Q: What does r²SCAN ΔSCF on r²SCAN+rVV10 geometries give for a surface Si atom (bonded to 3 Co and 3 Si, and to N of the adsorbate; 0.1 Å below the adsorbate-free surface's top heavy atom) beside intact adsorbed NH2 on clean Si-Co-Si trilayer-terminated CoSi2(111) (coverage 0.91 per nm²) (remark: its lab check passed, but had no case like this)?
A: The Si 2p3/2 binding energy (referenced to the Fermi level, calibrated to one measured line) is 99.47 eV, the EB(Si 2p3/2) − EB(substrate Si 2p3/2) is 0.08 eV, the initial-state contribution to the Si 2p3/2 core-level shift relative to the substrate peak is 0.03 eV and the Si 2p3/2 final-state shift vs. the substrate line is 0.05 eV.

Q: What does r²SCAN+rVV10 give for one HCl molecule in low-density non-crystalline SiO2 (at one cell's lowest site, centred 3.21 Å from the nearest atom of the undisturbed glass, closest contact H to O 1.95 Å, at rest) (remark: the glass is a bond-switching model)?
A: The total Bader charge of the molecule is -0.01 e, the molecular bond length is 1.292 Å, the maximum atomic displacement of the glass is 0.04 Å and the E_strain (glass) is 0.02 eV.

Q: What does LDA give for Zn and Ti co-doped wurtzite AlN (16.7% and 16.7% of cation sites, respectively) ((0001) film at +2% biaxial strain, one quasi-random Al32Zn8Ti8N48 cell) (remark: not checked against measurements)?
A: The unit-cell edge length a is 3.205 Å and the cell length c is 4.887 Å.

Q: What does collision-limit rate theory on r²SCAN-D4//ωB97X-D3(BJ) give for gas-phase ligand exchange between ZrCl4 and AlH(CH3)2 to form ZrHCl3 and Al(CH3)2Cl (remark: not checked against measurements; no saddle was found, and the real rate may be far lower)?
A: The log10 of an upper bound on the high-pressure-limit rate coefficient in cm³ molecule⁻¹ s⁻¹ at 100 °C is -13.1, the log10 of an upper bound on the high-pressure-limit rate coefficient in cm³ molecule⁻¹ s⁻¹ at 200 °C is -12.1, the log10 of an upper bound on the high-pressure-limit rate coefficient in cm³ molecule⁻¹ s⁻¹ at 300 °C is -11.5 and the log10 of an upper bound on the high-pressure-limit rate coefficient in cm³ molecule⁻¹ s⁻¹ at 400 °C is -11.0.

Q: What does r2SCAN give for a Ga atom (bonded to 4 O; 3.54 Å from the defect) at interstitial H (charge -1; as a hydroxyl; nearest metals Ga at 2.4 Å, Ga at 2.5 Å, Zn at 2.5 Å, Ga at 2.6 Å and In at 2.7 Å) in non-crystalline InGaZnO4 formed by cooling at 3 kelvin per picosecond (remark: not checked against measurements; a learned potential made the glass; metals trap two of the electrons, and in HSE06 such forms are almost never as stable as charge +1; includes a lasting rearrangement of the glass; without the cell's charged background, about 0.2 eV higher per unit of positive charge; with the core hole its sign may differ)?
A: The Ga 1s BE shift (initial state only) vs. mean Ga BE of the defect-free film is -0.01 eV and the initial-state contribution to the Ga 1s binding energy shift, referenced to the same atom with no defect present is -0.02 eV.

Task: estimate the ωB97M-V//ωB97X-D3(BJ) result for the gas-phase dissociation ZrCpF⁺ → ZrF⁺ + Cp (remark: not checked against measurements).
Answer: 0 K dissociation energy 5.39 eV

Task: estimate the r2SCAN result for Cl on O's site in amorphous In-Zn oxide (In:Zn = 5:1) (at an O site originally bonded to Zn at 2.04 Å, In at 2.27 Å, In at 2.32 Å, In at 2.43 Å, In at 2.53 Å) (remark: a learned potential made the glass; not checked against measurements; one site in one model).
Answer: reaction energy for filling the oxygen vacancy with ½Cl2 (charge state +2 → +1, Fermi level at the CBM, negative if favorable) -1.46 eV

Task: estimate the LAK on r²SCAN geometries result for an In atom (bonded to 6 O at 2.13 to 2.23 Å) in In-Ga-O in the amorphous phase (In:Ga at. ratio 3:1) (defect-free, quenched sample 2) (remark: such values missed their lab check, which had only other elements; a learned potential made the glass; the sign means little, as η is near 1).
Answer: ¹¹⁵In C_Q -71 MHz